## Ir3Nb (space group Pm-3m, No. 221)
r2SCAN results
bulk modulus: 340 GPa

## Ti2Ta2GeSi (space group P4mm, No. 99)
MACE-MPA-0 (machine-learned potential) results
bulk modulus: 181 GPa

## AlGaHf (space group Pmma, No. 51)
PET-MAD-S 1.6 (machine-learned potential) results
bulk modulus: 108 GPa

## TaTiCrRu (space group P4mm)
PBEsol results
bulk modulus: 229 GPa

## Ti4C2SnP (space group P-6m2, No. 187)
PBEsol results
bulk modulus: 169 GPa

## GaPd2La (space group R-3m, No. 166)
PBEsol results
bulk modulus: 95 GPa

## SbTe5 (space group P2/m, No. 10)
PET-OMAD-S (machine-learned potential) results
bulk modulus: 43 GPa

## Cu2NiBa (space group R3m, No. 160)
PET-OMat-S (machine-learned potential) results
bulk modulus: 55 GPa

## Pd2BaSi (space group R-3m, No. 166)
PBEsol results
bulk modulus: 72 GPa

## La2PdCuZn4 (space group Amm2)
PET-MAD-S 1.6 (machine-learned potential) results
bulk modulus: 71 GPa

## Co4FeGe3 (space group P4/mmm, No. 123)
r2SCAN results
bulk modulus: 178 GPa

## TaLaMg2O6 (space group P21/c, No. 14)
MACE-MPA-0+D3(BJ) (machine-learned potential) results
bulk modulus: 148 GPa

## Mg5S3Se2 (space group I-4m2)
LDA results
bulk modulus: 57 GPa

## LuLaCa2 (space group P4mm, No. 99)
PBEsol results
bulk modulus: 25 GPa

## Bi4S4I3Cl (space group Cm, No. 8)
rVV10 results
bulk modulus: 24 GPa

## CuScOTe (space group P4/nmm, No. 129)
PET-OMat-S (machine-learned potential) results
bulk modulus: 75 GPa

## Mo6Ta2TiZr (space group Amm2, No. 38)
PBEsol results
bulk modulus: 216 GPa

## SnAu4Sc (space group P6/mmm, No. 191)
PBEsol results
bulk modulus: 118 GPa

## chalcopyrite cadmium tin phosphide (space group I-42d, No. 122)
r2SCAN results
bulk modulus: 65 GPa

## Sr3OS2 (space group P-3m1, No. 164)
PBEsol results
bulk modulus: 61 GPa

## Ti8Mg3Cd (space group C2/m)
PBEsol results
bulk modulus: 82 GPa

## CdZn2SeTe2 (space group P2)
PET-OMAD-S (machine-learned potential) results
bulk modulus: 55 GPa

## MgHgTe2 (space group Cm)
PBEsol results
bulk modulus: 39 GPa

## Cd2Ca3As4 (space group C2/m, No. 12)
PET-OMat-S (machine-learned potential) results
bulk modulus: 43 GPa